Calculated properties

* Cu2O(100) with 5.6 bridging OH per nm² (a model of copper's native oxide), carrying the product of Mo(CO)6 → Mo(CO)5* + CO, reaction Mo(CO)5* + H2 → Mo(CO)4(H2)* + CO, 1.43 nm² cell, gas at 10 Pa: transition-state theory on HSE06-D3(BJ)//r²SCAN+rVV10 (remark: not checked against measurements; a lower path may exist; the ligand could probably leave far faster unaided) lg(k/s⁻¹) for the reaction starting from the adsorbed state, 250 °C -0.3
* a-InGaZnO₄ (cooling rate 3 K/ps), O atom (neighbours Ga at 1.79 Å (which has 4 O), Zn at 1.90 Å (4 O), In at 2.15 Å (6 O)), defect-free, quenched sample 5: HSE06 ΔSCF on r²SCAN geometries (remark: not checked against measurements; a learned potential made the glass) O 1s core-level binding energy shift relative to the O average in the defect-free film 0.10 eV
* an O vacancy near the interface of amorphous Al2O3 on amorphous InGaZn4O7, 1.4 Å into the amorphous InGaZn4O7 from interface 2, total charge 0, reaction: the O vacancy + H2 → 2 H on its cations: HSE06 + transition-state theory with a kT/h prefactor (remark: one path at one site in one model; the reactants have a lower arrangement; not checked against measurements) log10 of the ZPE-corrected forward rate constant in s⁻¹ at 125 °C 7.5, log10 of the ZPE-corrected forward rate constant in s⁻¹ at 400 °C 10.0
* O-covered Ir(111) (0.25 ML, fcc sites, 2×2), Br atom (bonded to 2 Ir of the surface; accepting an H bond from O) of reacted HBr (split into Br (on Ir) and H (on O)), coverage 0.98 per nm²: r²SCAN ΔSCF on r²SCAN+rVV10 geometries (remark: other products may be lower) binding energy of the Br 3d5/2 photoemission line (zero at the Fermi level, calibrated using one measured line) 68.69 eV
* Zn at the Σ17 (410)[001] symmetric tilt grain boundary in fcc Cu, substituting for Cu 1.1 Å from the boundary plane, one solute atom per 0.79 nm²: r²SCAN (remark: this method missed its lab check) E_seg vs. substitutional solute in bulk Cu (E_seg < 0: segregation favored) -0.07 eV
* non-crystalline Ta₂O₅ with 4.7 surface OH groups per square nanometer, bis(2,4-dimethylpentadienyl)ruthenium adsorbed, 1.27 nm² cell: transition-state theory on r²SCAN+rVV10 (remark: not checked against measurements; one patch of a glass that a learned potential made; the slab has a lower form) molecular desorption activation energy from the local Arrhenius slope at 250 °C 1.28 eV, log10 of the attempt frequency for molecular desorption in s⁻¹ at 250 °C 18.3, log10(k_des/s⁻¹) for molecular desorption at 150 °C 3.0, log10(k_des/s⁻¹) for molecular desorption at 250 °C 6.0, log10(k_des/s⁻¹) for molecular desorption at 350 °C 7.9, log10(k_des/s⁻¹) for molecular desorption at 450 °C 9.3
* gaseous InCl3(OMe2), name: trichloro(dimethyl ether)indium: ωB97X-D3(BJ) energy of zero-point vibrations 2.342 eV
* reaction AlH3(N(CH3)3)* → AlH2(N(CH3)3)* + H* on Al-terminated θ-CuAl2(001) precovered with 21.9 Cu per nm², 1.46 nm² cell: harmonic transition-state theory on rev-vdW-DF2 (remark: this method missed its lab check on clean surfaces' barriers; the layer has a lower arrangement that the search missed; the barrier may be far too high, as the path may not begin at the reactant's lowest pose; the surface itself rearranges; counts from the reactant's rearranged layer; the top may be too high, as its layer is in a higher form than the reactant's; the layer is metastable; may be too fast, as any rise to the separated fragments isn't counted) common logarithm of the reaction probability per molecule striking the surface from the gas at 300 °C 0.0